Sn4H6Cl10Ge4 (No. 2) by HSE06+D3 => theoretical electronic band gap 3.64 eV
SrNiSO6 (No. 149), -0.5% biaxial strain in the (0001) plane by DFT (r2SCAN) => volume per atom 11.4 Å3/atom
Mo2Br7Cl (Cm) by hybrid DFT (HSE06) => magnetic moment 0.20 μ_B/atom
MgHg3Se4 (Pc), +2% uniaxial strain along [001] by DFT (r2SCAN) => cell parameter a 7.520 Å, cell length b 8.576 Å, c lattice constant 7.669 Å, mass density 6.764 g cm⁻³, nearest-neighbor distance averaged over all atoms 2.630 Å, shortest center-to-vertex distance in the Hg coordination polyhedron 2.671 Å